{"formula": "Sr₃CaMn₂O₅S₂", "sg": "#119", "xc": "r²SCAN", "formation energy [eV per atom]": -2.5}
{"formula": "ScZrRhPd", "sg": "#216", "xc": "r²SCAN", "formation energy [eV per atom]": -0.8}
{"formula": "Pd₆GaGe", "sg": "#121", "xc": "r²SCAN", "formation energy [eV per atom]": -0.5}
{"formula": "Zr₃Te", "sg": "#123", "xc": "r²SCAN", "formation energy [eV per atom]": -0.5}
{"formula": "Cs₇Ni₄F₁₅", "sg": "#14", "xc": "r2SCAN+U", "formation energy [eV per atom]": -2.7}
{"formula": "CsCu2I2Br", "sg": "P21/m", "xc": "r2SCAN+rVV10", "formation energy [eV per atom]": -0.8}
{"formula": "Sr2GdCu2RuO8", "sg": "P4/mbm", "xc": "r²SCAN", "formation energy [eV per atom]": -2.1}
{"formula": "Rb₄NaHg₃F₁₂", "sg": "#229", "xc": "r²SCAN", "formation energy [eV per atom]": -2.3}
{"formula": "WMoSe4", "sg": "P-3m1", "xc": "r2SCAN+rVV10", "formation energy [eV per atom]": -0.7}
{"formula": "CsMn(SCN)₃", "sg": "#14", "xc": "r²SCAN", "formation energy [eV per atom]": -0.3}
{"formula": "SrCa₄InAl₅", "sg": "#187", "xc": "r²SCAN", "formation energy [eV per atom]": -0.3}
{"formula": "Ba3Cu2RuO9", "sg": "P-3m1", "xc": "r²SCAN", "formation energy [eV per atom]": -1.8}
{"formula": "KUAu₂Sb₂", "sg": "#164", "xc": "r2SCAN+rVV10", "formation energy [eV per atom]": -0.6}
{"formula": "Sr₈P₅Br", "sg": "#82", "xc": "r2SCAN+rVV10", "formation energy [eV per atom]": -1.5}
{"formula": "Sr₃Se₂I₂", "sg": "#12", "xc": "r2SCAN+rVV10", "formation energy [eV per atom]": -2.1}
{"formula": "Ti₄CrZn₃", "sg": "#123", "xc": "r²SCAN", "formation energy [eV per atom]": -0.2}
{"formula": "YPt₂Si₂", "sg": "#139", "xc": "r²SCAN", "formation energy [eV per atom]": -1.1}
{"formula": "BaPtGa₄", "sg": "#63", "xc": "r²SCAN", "formation energy [eV per atom]": -0.5}
{"formula": "Ba₂Ag₃P₄", "sg": "#72", "xc": "r²SCAN", "formation energy [eV per atom]": -0.6}
{"formula": "BaAg₂Au", "sg": "#160", "xc": "r²SCAN", "formation energy [eV per atom]": -0.4}
{"formula": "Zr₅Co₂Bi", "sg": "#140", "xc": "r²SCAN", "formation energy [eV per atom]": -0.3}
{"formula": "Rb3Ca2SnCl9", "sg": "P-3m1", "xc": "r2SCAN+rVV10", "formation energy [eV per atom]": -2.3}
{"formula": "Ru₅RhGa₆", "sg": "#71", "xc": "r²SCAN", "formation energy [eV per atom]": -0.4}
{"formula": "Hg₂SiF₆", "sg": "#2", "xc": "r2SCAN+rVV10", "formation energy [eV per atom]": -2.5}
{"formula": "ordered Ta₁.₅Nb₁.₅Sb", "sg": "#25", "xc": "r²SCAN", "formation energy [eV per atom]": -0.3}
{"formula": "SmNiGa4", "sg": "Cmcm", "xc": "r²SCAN", "formation energy [eV per atom]": -0.6}
{"formula": "CuHPO4", "sg": "R-3", "xc": "r²SCAN", "formation energy [eV per atom]": -1.7}
{"formula": "In2HfSe3", "sg": "P21/m", "xc": "r2SCAN+rVV10", "formation energy [eV per atom]": -0.9}
{"formula": "SrPd₂PtAs", "sg": "#129", "xc": "r²SCAN", "formation energy [eV per atom]": -0.8}
{"formula": "BeMnGa₄Se₈", "sg": "#81", "xc": "r²SCAN", "formation energy [eV per atom]": -0.8}
{"formula": "K3Mg2PuCl9", "sg": "C2/m", "xc": "r2SCAN+rVV10", "formation energy [eV per atom]": -2.2}
{"formula": "La₂PdAl", "sg": "#160", "xc": "r²SCAN", "formation energy [eV per atom]": -0.6}